Simulation summary

formula	space group	system	theory	remark	result
(11-20) Ga4PdIr2Ba surface	R-3m, No. 166	film thickness 10.6 Å	optB88-vdW	doubtful	N(E) within ~0.2 eV of EF 0.499 states/eV per atom
Nb7Ti	I4/mmm, No. 139	substitutional Sn impurity at the Nb site (Sn_Nb) (site 2 of 3), sublattice concentration 1/28	DFT (r2SCAN)	-	N(E) within ~0.4 eV of EF 1.294 states/eV per atom
VZr2Hf3N6	P4mm, No. 99	neutral vacancy on the Hf sublattice (v_Hf) (site 3 of 3), calculated in a cell of 48 atoms	PBEsol+DMFT	not the ground state	largest screened d-shell local moment in the paramagnetic phase 2.407 Bohr magnetons; maximum instantaneous local moment of a d shell 2.689 Bohr magnetons
Mo3Ni2O8	P63mc, No. 186	neutral vacancy on the O sublattice (V_O) (next to 3 Mo), calculated in a cell of 26 atoms	DFT (r2SCAN)	-	total spin moment ms of the cell 8 Bohr magnetons; maximum local spin moment 1.665 Bohr magnetons
(001) MoHfGe surface	Pnma, No. 62	film thickness 8.3 Å	DFT-PBEsol	-	surface energy per unit area 2.38 J/m2
SnGaPd2Sr	P4/nmm, No. 129	neutral vacancy on the Pd sublattice (V_Pd) (4-fold site), 30-site supercell, all Δμ = 0 relative to the elemental phases	DFT-PBEsol	-	energy of formation 1.13 eV
PbSnS2	Pmmm, No. 47	substitutional Cl impurity at the S site (Cl_S) (next to 2 Pb and 4 Sn), sublattice concentration 1/12	PET-OMat-S (machine-learned potential)	-	ΔE_sub -0.51 eV
Pd3CuZn	Cmcm	-	DFT-PBEsol	-	calculated electronic band gap 0.00 eV
(10-10) SnAlO3 surface	P-31m, No. 162	film thickness 8.6 Å	DFT (LDA)	-	calculated electronic band gap 2.08 eV
YF3 (yttrium fluoride)	P-3c1, No. 165	(0001) slab, film thickness 3.5 Å	AM05	doubtful: it includes the strain energy of another functional's geometry	surface energy per unit area 0.49 J/m2
WLiFrO4	I-4, No. 82	substitutional Ni impurity at the Li site (Ni_Li), sublattice concentration 1/4	DFT (r2SCAN)	-	total spin moment ms of the cell 1 Bohr magnetons; maximum local spin moment 0.965 Bohr magnetons
(10-10) CrHf2B6 surface	P6/mmm, No. 191	film thickness 9.2 Å	hybrid DFT (HSE06)	-	N(E) within ~0.2 eV of EF 0.252 states/eV per atom; spin polarization near EF -29.60 %; maximum local spin moment 2.450 Bohr magnetons
Mg2PtPd3	Cmmm	(010) surface, 6.1 Å film	DFT-PBEsol	-	electron work function 4.51 eV
Zr2HfS3Se3	Cm, No. 8	-	HSE06+D3	-	energy of mixing ΔE_mix (reference states: HfSSe and ZrSSe, both in space group Cm) -0.022 meV per atom
(11-20) TaWVC3 surface	P3m1, No. 156	film thickness 9.2 Å	SG4	doubtful: it includes the strain energy of another functional's geometry	surface energy per unit area 3.12 J/m2
In4Al4P5Sb3	Pm	neutral P-on-Sb antisite (next to 1 Al and 3 In), 64-atom cell	RS-DDH+SOC	-	calculated maximum bandgap in the neighbourhood of the Fermi energy 0.824 eV; calculated energy separation between the highest filled and lowest empty states 0.824 eV
LaB7C	P-6m2, No. 187	-	MACE-MPA-0 (machine-learned potential)	doubtful: the cell and its end members may not have kept one structure	energy of mixing ΔE_mix (reference states: LaC8 and LaB8, both in space group P6/mmm) -74.98 meV per atom
(110) V3SrO8 surface	C2/m, No. 12	film thickness 9.3 Å	hybrid DFT (HSE06)	doubtful: it includes the strain energy of another functional's geometry	surface energy per unit area 0.94 J/m2
tetragonal CeAgAs2	P4/nmm, #129	neutral Ag antisite on the Ce site, 32-atom supercell, referenced to the pure elements	BEEF-vdW	doubtful: it includes the strain energy of another functional's geometry	energy of formation 4.01 eV
ordered MgTe0.75S0.25	Amm2, No. 38	-	DFT-PBEsol	doubtful: the cell and its end members may not have kept one structure	energy of mixing ΔE_mix (reference states: MgTe and MgS, both in space group P42/mnm) 31.81 meV per atom
P4N6O	Pnnm	Ge substituting for P (next to 4 N), 1 in 16	DFT (LDA)	doubtful: it includes the strain energy of another functional's geometry	ΔE_sub 3.56 eV
Sn2NbHfS8	Pm, No. 6	freestanding sheet, 1 layer thick	MS-PBEl	doubtful: it includes the strain energy of another functional's geometry	formation energy -0.77 eV atom⁻¹
Lu3YS4Te2	C2, No. 5	-	B3LYP	-	calculated electronic band gap 2.90 eV
PdCo	P-6m2, No. 187	-	MEAM (force field)	-	atomic volume 13.1 Å³/atom